Mg3Zn2CdO6 (space group P31m), Cu_{Zn} center, 1 of 6 replaced / r²SCAN / total spin moment ms of the cell: 1 μ_B / maximum local spin moment: 0.634 μ_B
In2AlAs3(1 0 0) surface (space group I-4m2), slab thickness = 8.4 Å / r²SCAN / average nearest-neighbor distance: 2.537 Å / height difference between the highest and lowest nuclei in the film: 6.910 Å / minimum distance between any two atoms: 2.427 Å